Relaxed structures from a DFT study of Ni on Si's site at the Si core of the 90° Shockley partial in SiC (F-43m)

They can include metastable forms and reference structures, such as a clean host or a free molecule. Learned potentials proposed many of the starting structures, and made any amorphous part.

The defect in the dipole's cell (C288NiSi287, charge +2), relaxed in r2SCAN:
576
Lattice="15.0888 -15.1411 0.0158 16.9147 15.1411 -0.0209 0 0 12.3218" pbc="T T T"
C 15.714 -12.925 0.013
Si 17.453 -12.271 0.014
C 12.055 -10.418 0.012
C 17.395 -10.391 0.013
Si 13.834 -9.78 0.011
Si 19.143 -9.73 0.009
C 8.444 -7.885 0.018
C 13.824 -7.885 0.007
C 19.138 -7.864 0.008
Si 15.607 -7.253 0.006
Si 10.242 -7.249 0.009
Si 20.907 -7.249 0.007
C 20.929 -5.38 0.007
Si 22.702 -4.783 0.021
Si 6.647 -4.662 0.011
C 22.754 -2.9 0.021
C 27.851 -2.919 0.005
C 6.632 -2.704 0.009
Si 2.889 -2.198 0.009
C 2.625 -0.305 0.025
C 14.239 -0.32 0
Si 0.807 0.326 -0.001
C 27.269 2.155 0.005
Si 29.043 2.826 -0.005
C 12.827 4.724 -0.003
C 18.144 4.734 -0.003
C 23.546 4.681 0.027
Si 25.35 5.324 0.004
Si 14.606 5.358 -0.004
Si 19.947 5.357 0.002
C 9.339 7.237 -0.003
C 14.625 7.24 0.002
C 19.974 7.263 0.001
Si 11.104 7.849 0.016
Si 16.396 7.88 -0.003
Si 21.768 7.898 0.006
C 11.084 9.711 0.045
C 16.368 9.77 -0.006
C 21.765 9.822 -0.003
Si 12.831 10.352 0.003
Si 18.134 10.406 -0.009
C 18.046 12.3 -0.016
Si 14.476 12.905 -0.019
Si 6.008 0.513 0.073
Si 23.539 2.753 0.063
Si 24.526 -2.324 0.168
C 25.059 -0.501 0.605
C 26.594 -0.496 1.315
C 13.057 -12.938 1.548
C 16.491 -7.883 1.547
C 21.778 -7.885 1.546
Si 12.93 -7.26 1.548
Si 23.548 -7.292 1.549
Si 18.26 -7.245 1.547
C 12.966 -5.357 1.546
C 18.292 -5.367 1.542
Si 9.374 -4.683 1.536
Si 14.772 -4.734 1.542
Si 20.067 -4.75 1.545
C 20.148 -2.868 1.535
C 9.42 -2.758 1.518
C 14.873 -2.842 1.539
Si 21.924 -2.271 1.55
Si 11.3 -2.178 1.528
Si 16.69 -2.208 1.532
C 22.167 -0.382 1.484
C 11.512 -0.291 1.506
C 16.912 -0.321 1.515
Si 13.377 0.329 1.519
Si 18.746 0.31 1.491
Si 30.178 0.31 1.512
Ni 8.101 0.391 1.471
C 3.263 2.24 1.544
C 13.588 2.208 1.527
C 18.944 2.198 1.522
C 8.39 2.312 1.514
Si 15.39 2.842 1.528
Si 20.785 2.803 1.529
Si 4.971 2.942 1.538
Si 10.155 2.886 1.52
C 15.473 4.727 1.536
C 20.839 4.709 1.54
C 26.242 4.662 1.539
C 10.194 4.755 1.532
Si 6.7 5.403 1.524
Si 11.971 5.36 1.539
Si 17.262 5.363 1.535
C 17.287 7.256 1.537
C 22.667 7.252 1.549
Si 13.743 7.864 1.543
Si 19.071 7.888 1.538
C 13.716 9.742 1.546
C 19.05 9.788 1.533
Si 15.466 10.39 1.534
Si 20.831 10.427 1.534
C 15.381 12.278 1.522
Si 17.119 12.928 1.523
C 16.903 14.821 1.52
Si 14.813 -12.294 1.553
C 14.74 -10.407 1.551
C 20.029 -10.352 1.552
Si 11.13 -9.811 1.554
Si 16.502 -9.765 1.552
C 11.131 -7.892 1.551
Si 7.545 -7.241 1.558
C 23.544 -5.447 1.557
C 7.558 -5.3 1.551
Si 25.295 -4.839 1.623
C 3.848 -2.81 1.55
Si 26.969 -2.331 1.553
Si 5.632 -2.16 1.553
C 5.312 -0.269 1.58
Si 3.43 0.364 1.553
Si 26.267 2.722 1.551
Si 22.649 5.324 1.565
C 11.98 7.226 1.552
C 25.267 -2.997 1.713
C 24.38 2.105 1.654
Si 23.917 0.231 1.866
C 19.534 -0.336 3.048
C 29.288 -0.339 3.012
Si 21.333 0.268 3.013
Si 27.404 0.262 2.962
Si 10.742 0.386 3.046
C 15.721 -12.926 3.093
Si 17.459 -12.273 3.102
C 12.051 -10.427 3.09
C 17.395 -10.397 3.094
Si 13.832 -9.785 3.09
Si 19.143 -9.745 3.096
C 8.441 -7.889 3.097
C 13.824 -7.89 3.086
C 19.131 -7.882 3.089
Si 15.607 -7.256 3.086
Si 20.895 -7.268 3.085
Si 10.238 -7.246 3.091
C 15.646 -5.368 3.081
C 20.905 -5.414 3.084
C 10.261 -5.318 3.086
Si 22.671 -4.843 3.09
Si 6.649 -4.667 3.093
Si 12.083 -4.714 3.084
Si 17.431 -4.734 3.08
C 22.677 -3.019 3.086
C 27.855 -2.905 3.1
C 12.156 -2.808 3.084
C 17.531 -2.848 3.073
C 6.637 -2.699 3.089
Si 2.885 -2.203 3.088
Si 14.01 -2.201 3.076
Si 19.323 -2.223 3.072
Si 8.535 -2.133 3.068
C 2.651 -0.306 3.093
C 14.215 -0.313 3.062
C 8.875 -0.235 3.134
Si 0.826 0.327 3.076
Si 16.062 0.322 3.057
Si 5.965 0.514 3.09
C 10.976 2.246 3.069
C 16.254 2.207 3.063
C 21.649 2.155 3.091
C 27.245 2.16 3.064
C 5.839 2.33 3.094
Si 18.068 2.837 3.064
Si 29.033 2.815 3.061
Si 7.584 2.935 3.066
Si 12.766 2.856 3.071
C 12.831 4.731 3.08
C 18.146 4.731 3.072
C 23.541 4.678 3.127
C 7.577 4.788 3.071
Si 25.349 5.32 3.086
Si 9.339 5.395 3.072
Si 14.609 5.361 3.077
Si 19.948 5.353 3.079
C 9.337 7.245 3.08
C 14.626 7.242 3.082
C 19.973 7.26 3.078
Si 11.108 7.845 3.099
Si 16.396 7.881 3.077
Si 21.768 7.894 3.085
C 11.094 9.696 3.126
C 16.367 9.77 3.074
C 21.763 9.821 3.076
Si 12.831 10.356 3.091
Si 18.132 10.404 3.072
C 18.044 12.298 3.063
Si 14.472 12.914 3.055
Si 23.528 2.753 3.183
Si 24.358 -2.348 3.265
C 23.842 -0.514 3.729
C 22.299 -0.501 4.399
C 26.738 -0.382 4.547
C 13.043 -12.941 4.623
Si 14.808 -12.3 4.631
C 14.736 -10.412 4.631
C 20.032 -10.365 4.639
Si 11.149 -9.79 4.631
Si 16.499 -9.77 4.633
C 11.142 -7.883 4.627
C 16.489 -7.887 4.627
C 21.778 -7.876 4.626
Si 12.936 -7.255 4.624
Si 23.549 -7.279 4.637
Si 7.542 -7.247 4.638
Si 18.256 -7.248 4.627
C 12.973 -5.356 4.617
C 18.287 -5.373 4.622
C 23.547 -5.428 4.642
C 7.549 -5.31 4.635
Si 20.061 -4.762 4.621
Si 9.364 -4.684 4.632
Si 14.776 -4.732 4.617
C 20.134 -2.891 4.616
C 3.832 -2.821 4.626
C 14.878 -2.841 4.608
C 9.39 -2.735 4.643
Si 21.907 -2.327 4.607
Si 26.965 -2.273 4.63
Si 5.607 -2.173 4.625
Si 11.289 -2.161 4.635
Si 16.692 -2.205 4.609
C 5.32 -0.27 4.628
C 11.533 -0.268 4.625
C 16.906 -0.318 4.596
Si 13.409 0.343 4.612
Si 18.723 0.315 4.589
Si 30.159 0.308 4.572
Si 3.465 0.356 4.626
C 3.266 2.235 4.626
C 13.615 2.221 4.608
C 18.931 2.203 4.607
C 8.436 2.335 4.636
Si 15.41 2.847 4.607
Si 20.764 2.816 4.615
Si 26.338 2.802 4.637
Si 10.209 2.946 4.616
C 15.484 4.734 4.615
C 20.831 4.717 4.623
C 26.278 4.707 4.622
C 10.211 4.788 4.614
Si 22.642 5.333 4.647
Si 6.694 5.413 4.613
Si 11.987 5.382 4.625
Si 17.269 5.364 4.614
C 11.988 7.241 4.637
C 17.289 7.256 4.617
C 22.662 7.253 4.63
Si 13.751 7.871 4.624
Si 19.07 7.884 4.618
C 13.722 9.743 4.625
C 19.045 9.784 4.612
Si 15.469 10.397 4.614
Si 20.823 10.416 4.615
C 15.382 12.287 4.601
Si 17.123 12.93 4.602
C 16.907 14.823 4.587
Si 25.305 -4.825 4.681
C 25.282 -2.974 4.737
Si 8.47 0.529 4.698
C 24.555 2.139 4.739
Si 4.98 2.917 4.652
Si 24.988 0.257 4.952
Si 21.504 0.26 6.042
C 12.19 -2.826 6.142
Si 8.325 -2.179 6.146
Si 14.031 -2.2 6.146
Si 19.333 -2.219 6.146
C 7.778 -0.316 6.138
C 14.27 -0.314 6.131
C 19.617 -0.337 6.092
C 29.373 -0.34 6.127
Si 16.077 0.324 6.133
Si 27.572 0.261 6.081
C 16.263 2.211 6.148
C 21.68 2.157 6.133
Si 18.069 2.842 6.148
C 18.051 12.304 6.146
Si 14.481 12.907 6.143
C 15.718 -12.927 6.171
Si 17.458 -12.279 6.181
C 12.055 -10.421 6.173
C 17.396 -10.396 6.172
Si 13.835 -9.781 6.172
Si 19.144 -9.736 6.173
C 8.442 -7.887 6.179
C 13.825 -7.887 6.166
C 19.138 -7.867 6.166
Si 10.242 -7.254 6.166
Si 15.607 -7.253 6.166
Si 20.905 -7.244 6.166
C 15.645 -5.363 6.16
C 20.928 -5.376 6.166
C 10.274 -5.337 6.155
Si 22.702 -4.782 6.181
Si 6.603 -4.713 6.176
Si 12.093 -4.723 6.155
Si 17.432 -4.73 6.16
C 22.754 -2.898 6.181
C 27.854 -2.915 6.167
C 6.532 -2.814 6.175
C 17.534 -2.842 6.151
Si 2.896 -2.2 6.175
C 2.682 -0.305 6.179
Si 0.837 0.326 6.157
Si 6.048 0.379 6.22
Si 10.913 0.523 6.234
C 27.27 2.155 6.166
C 5.875 2.264 6.172
C 11.071 2.363 6.154
Si 23.538 2.752 6.223
Si 29.045 2.825 6.155
Si 12.829 2.909 6.156
Si 7.576 2.973 6.165
C 18.146 4.733 6.156
C 23.544 4.679 6.188
C 7.574 4.81 6.15
C 12.865 4.77 6.163
Si 25.349 5.323 6.166
Si 9.343 5.407 6.157
Si 14.63 5.383 6.159
Si 19.945 5.352 6.162
C 9.34 7.252 6.16
C 14.638 7.258 6.164
C 19.965 7.252 6.161
Si 11.108 7.86 6.18
Si 16.404 7.89 6.158
Si 21.755 7.88 6.167
C 11.086 9.719 6.206
C 16.372 9.778 6.155
C 21.735 9.786 6.159
Si 12.834 10.358 6.165
Si 18.136 10.409 6.154
Si 24.526 -2.323 6.329
C 25.058 -0.5 6.766
Si 8.795 0.529 7.408
C 26.595 -0.494 7.476
C 9.423 -2.753 7.625
C 22.164 -0.381 7.645
C 13.059 -12.938 7.708
Si 14.816 -12.296 7.713
C 14.74 -10.408 7.711
C 20.029 -10.361 7.703
Si 11.13 -9.812 7.713
Si 16.502 -9.767 7.711
C 11.132 -7.895 7.708
C 16.491 -7.883 7.706
C 21.774 -7.869 7.705
Si 12.931 -7.261 7.706
Si 23.546 -7.282 7.713
Si 7.545 -7.242 7.722
Si 18.259 -7.243 7.706
C 12.97 -5.359 7.698
C 18.291 -5.364 7.701
C 23.544 -5.439 7.719
C 7.555 -5.303 7.711
Si 9.375 -4.685 7.677
Si 14.774 -4.732 7.699
Si 20.067 -4.747 7.705
C 20.146 -2.865 7.696
C 3.839 -2.815 7.722
C 14.879 -2.838 7.692
Si 21.923 -2.27 7.711
Si 26.97 -2.329 7.714
Si 11.341 -2.165 7.668
Si 16.695 -2.203 7.689
Si 5.617 -2.149 7.739
C 11.731 -0.298 7.692
C 16.92 -0.317 7.672
Si 13.493 0.332 7.688
Si 18.749 0.312 7.65
Si 30.189 0.312 7.671
Si 3.495 0.351 7.741
C 3.262 2.232 7.704
C 13.639 2.22 7.692
C 18.947 2.2 7.683
C 8.45 2.334 7.661
Si 26.267 2.722 7.712
Si 20.786 2.803 7.69
Si 4.975 2.914 7.7
Si 15.421 2.852 7.694
Si 10.208 2.964 7.693
C 15.491 4.737 7.698
C 20.84 4.709 7.701
C 26.242 4.662 7.7
C 10.218 4.805 7.701
Si 22.65 5.323 7.727
Si 6.688 5.426 7.685
Si 11.992 5.39 7.703
Si 17.272 5.369 7.698
C 11.991 7.248 7.715
C 22.667 7.25 7.71
C 17.292 7.26 7.699
Si 13.753 7.877 7.706
Si 19.073 7.889 7.7
C 13.722 9.753 7.708
C 19.049 9.788 7.697
Si 15.472 10.397 7.696
Si 20.828 10.425 7.699
C 15.387 12.284 7.685
Si 17.127 12.93 7.686
C 16.924 14.823 7.677
Si 25.296 -4.834 7.785
C 5.337 -0.256 7.8
C 24.379 2.106 7.816
C 25.267 -2.993 7.875
Si 23.916 0.231 8.027
C 9.141 -0.281 9.038
Si 27.406 0.263 9.121
Si 13.833 -9.784 9.25
Si 19.141 -9.742 9.246
C 13.824 -7.889 9.247
C 19.13 -7.878 9.246
Si 15.606 -7.254 9.246
Si 20.893 -7.262 9.247
Si 10.241 -7.247 9.246
C 15.644 -5.365 9.241
C 20.904 -5.41 9.247
C 10.268 -5.32 9.231
Si 12.09 -4.719 9.236
Si 17.43 -4.732 9.241
C 22.676 -3.017 9.247
C 12.18 -2.819 9.227
C 17.529 -2.845 9.235
Si 14.03 -2.198 9.233
Si 19.322 -2.221 9.234
Si 8.622 -2.114 9.193
C 14.278 -0.312 9.245
C 19.532 -0.333 9.212
C 29.292 -0.337 9.169
Si 0.838 0.327 9.241
Si 10.895 0.345 9.215
Si 16.09 0.323 9.231
Si 21.332 0.269 9.176
C 11.01 2.237 9.216
C 16.268 2.21 9.234
C 27.245 2.161 9.224
C 5.829 2.35 9.246
Si 18.076 2.841 9.23
Si 29.034 2.816 9.222
Si 12.786 2.858 9.229
Si 7.568 2.978 9.196
C 12.842 4.735 9.239
C 18.152 4.735 9.236
C 7.574 4.82 9.212
Si 25.35 5.321 9.248
Si 9.34 5.413 9.235
Si 14.617 5.365 9.238
Si 19.952 5.357 9.241
C 14.631 7.245 9.243
C 9.339 7.259 9.243
C 19.978 7.266 9.24
Si 16.399 7.883 9.239
Si 21.774 7.902 9.246
C 16.37 9.772 9.237
C 21.774 9.833 9.238
Si 18.135 10.407 9.235
C 18.047 12.3 9.23
Si 14.474 12.916 9.216
C 15.718 -12.926 9.254
Si 17.458 -12.278 9.257
C 12.051 -10.426 9.251
C 17.394 -10.398 9.252
C 8.443 -7.888 9.259
Si 22.671 -4.84 9.252
Si 6.663 -4.643 9.256
C 27.856 -2.902 9.261
C 6.67 -2.66 9.256
Si 2.889 -2.198 9.257
C 2.659 -0.303 9.267
C 21.649 2.157 9.254
Si 23.528 2.754 9.345
C 23.542 4.68 9.289
Si 11.11 7.852 9.261
C 11.095 9.701 9.289
Si 12.833 10.36 9.253
Si 24.358 -2.346 9.426
Si 6.067 0.507 9.394
C 23.841 -0.513 9.89
Si 8.213 0.521 10.411
C 22.298 -0.501 10.561
C 26.738 -0.382 10.706
Si 30.156 0.308 10.731
C 8.413 2.345 10.711
Si 10.169 2.909 10.745
C 16.897 14.823 10.745
C 13.042 -12.94 10.785
Si 14.806 -12.298 10.791
C 14.735 -10.41 10.792
C 20.024 -10.344 10.794
Si 11.149 -9.787 10.793
Si 16.499 -9.768 10.791
C 11.141 -7.878 10.788
C 16.488 -7.885 10.788
C 21.778 -7.874 10.789
Si 12.935 -7.253 10.786
Si 23.548 -7.277 10.8
Si 7.547 -7.237 10.8
Si 18.256 -7.248 10.786
C 12.971 -5.355 10.78
C 18.286 -5.372 10.784
C 23.547 -5.426 10.805
C 7.565 -5.294 10.794
Si 20.06 -4.762 10.784
Si 25.304 -4.824 10.843
Si 9.384 -4.688 10.782
Si 14.775 -4.731 10.781
C 20.133 -2.89 10.779
C 3.851 -2.81 10.792
C 9.455 -2.767 10.764
C 14.877 -2.841 10.777
Si 21.906 -2.327 10.769
Si 26.964 -2.273 10.791
Si 11.33 -2.18 10.777
Si 16.691 -2.204 10.777
Si 5.631 -2.126 10.804
C 11.594 -0.298 10.794
C 16.91 -0.318 10.776
Si 13.423 0.328 10.785
Si 18.725 0.316 10.76
Si 3.449 0.354 10.823
C 3.256 2.238 10.788
C 13.607 2.209 10.775
C 18.934 2.205 10.774
Si 15.403 2.844 10.773
Si 20.766 2.819 10.779
Si 26.338 2.803 10.798
Si 4.96 2.945 10.772
C 15.48 4.73 10.778
C 20.834 4.721 10.786
C 26.279 4.707 10.783
C 10.208 4.767 10.765
Si 22.644 5.338 10.81
Si 6.695 5.414 10.764
Si 11.976 5.368 10.779
Si 17.267 5.364 10.777
C 11.986 7.232 10.796
C 17.29 7.257 10.779
C 22.667 7.262 10.791
Si 13.747 7.865 10.784
Si 19.074 7.889 10.78
C 13.721 9.739 10.786
C 19.054 9.789 10.775
Si 15.467 10.394 10.775
Si 20.835 10.432 10.776
C 15.379 12.285 10.762
Si 17.119 12.93 10.763
C 25.282 -2.974 10.899
C 5.256 -0.253 10.892
C 24.555 2.14 10.901
Si 24.988 0.257 11.112
C 8.728 -0.203 12.09
Si 21.505 0.26 12.205
Si 27.569 0.261 12.241
C 15.644 -5.364 12.324
C 10.273 -5.332 12.324
Si 12.092 -4.724 12.323
Si 17.431 -4.732 12.323
C 12.183 -2.828 12.321
C 17.533 -2.844 12.317
Si 14.022 -2.206 12.319
Si 19.333 -2.22 12.31
Si 8.511 -2.123 12.289
C 19.62 -0.338 12.258
C 29.368 -0.342 12.287
Si 16.06 0.32 12.311
Si 10.681 0.385 12.282
C 10.96 2.24 12.295
C 16.251 2.207 12.315
C 21.681 2.157 12.295
C 5.835 2.335 12.315
Si 12.753 2.847 12.307
Si 18.064 2.842 12.312
Si 7.579 2.931 12.276
C 7.576 4.789 12.303
Si 9.34 5.385 12.307
